Formula, Space group, Theory, Magnetization M [μB/atom]
CsPbAlTe3, Cmcm, DFT-r2SCAN, 0.0
CdAl2HfS6, P-3m1, r2SCAN+rVV10, 0.0
Cs2CuO2, Imma, DFT-r2SCAN, 0.0
Sr3Hf2O7, Cmc21, DFT-HSE06, 0.0
CaPtZn2, Cmcm, DFT-r2SCAN, 0.0
KBa, P-6m2, DFT-PBE, 0.0
Ti3Sb, Cmcm, DFT-PBE, 0.0
CsTlAl2O4, F-43m, DFT-HSE06, 0.0
LiAgVO4, Imma, DFT-r2SCAN, 0.0
MnAlSi, I4mm, DFT-PBE, 0.0
strontium hydroxide, Cmc21, r2SCAN+rVV10, 0.0
TlBaBr3, Pnma, DFT-r2SCAN, 0.0
Pb2AlF4, I4/mmm, DFT-r2SCAN, 0.0
Cu6TaNbSe8, F-43m, DFT-r2SCAN, 0.0
Ca2CrOsO6, P21/m, r2SCAN+U, 0.0
K2MgCl4, I4/mmm, DFT-r2SCAN, 0.0
LiLu5Se8, P-1, r2SCAN+rVV10, 0.0
RbFe(SO4)2, P-3, r2SCAN+U, 0.0
CaZr(BO3)2, R-3, DFT-r2SCAN, 0.0
orthorhombic barium disilicide, Pnma, DFT-r2SCAN, 0.0
LuAlF6, R-3, r2SCAN0, 0.0
Zn2NI, Pnma, DFT-r2SCAN, 0.0
LiInSn2, P212121, DFT-r2SCAN, 0.0
Sc3Co2ZnC3, Cccm, DFT-r2SCAN, 0.0
Sc2CoSi2, C2/m, DFT-PBE, 0.0
TiIn2, Pbam, DFT-r2SCAN, 0.0
Li2MgHgAs2, P-4m2, DFT-r2SCAN, 0.0
PbHgMoO5, P-1, DFT-r2SCAN, 0.0
Rh2VSb, I4/mmm, DFT-PBE, 0.0
NaMnBO3, C2/c, r2SCAN+U, 0.0
CsLiF2, C2/c, DFT-PBE, 0.0
CeScNi4, F-43m, DFT-r2SCAN, 0.1